{"formula": "VNbTi2Si4", "sg": "Pmmm, no. 47", "xc": "DFT-r2SCAN", "density of states within about 0.2 eV of the Fermi level [states/eV per atom]": 0.534}
{"formula": "CuAl", "sg": "P-6m2, no. 187", "xc": "DFT (LDA)", "density of states within about 0.2 eV of the Fermi level [states/eV per atom]": 0.226, "mean Fermi velocity [10⁵ m/s]": 8.147}
{"formula": "InAuO2", "sg": "P4/mmm, no. 123", "xc": "DFT (LDA)", "density of states within about 0.2 eV of the Fermi level [states/eV per atom]": 0.406, "mean Fermi velocity [10⁵ m/s]": 2.977}
{"formula": "GaAg", "sg": "R-3m, no. 166", "case": "in the AgAl lattice", "xc": "DFT-PBEsol", "density of states within about 0.2 eV of the Fermi level [states/eV per atom]": 0.336, "Drude plasma energy (mean over directions) [eV]": 9.293, "Drude plasma energy (in the basal plane) [eV]": 9.885, "Drude plasma energy (along c) [eV]": 7.980, "resistivity times mean free path, ρλ (mean over directions) [10⁻¹⁶ Ω m²]": 7.227, "resistivity times mean free path, ρλ (in the basal plane) [10⁻¹⁶ Ω m²]": 6.313}
{"formula": "ordered In0.5Ga0.5As", "sg": "R-3m, no. 166", "case": "+1.6% biaxial strain parallel to (0001), zero out-of-plane strain", "xc": "DFT-PBE", "density of states within about 0.2 eV of the Fermi level [states/eV per atom]": 0.590, "mean Fermi velocity [10⁵ m/s]": 7.381, "energy relative to the unstrained cell [meV/atom]": 4.386, "mean in-plane stress, positive in tension [GPa]": 2.083}
{"formula": "cubic perovskite RuCaO3", "xc": "DFT-r2SCAN", "density of states within about 0.2 eV of the Fermi level [states/eV per atom]": 0.220, "spin polarisation near the Fermi level [%]": -71.47}
{"formula": "Cs2TaBiS6", "sg": "Fm-3m", "xc": "DFT-PBE", "density of states within about 0.2 eV of the Fermi level [states/eV per atom]": 0.795}
{"formula": "C5Si3", "sg": "P3m1", "xc": "DFT-r2SCAN", "density of states within about 0.2 eV of the Fermi level [states/eV per atom]": 0.147}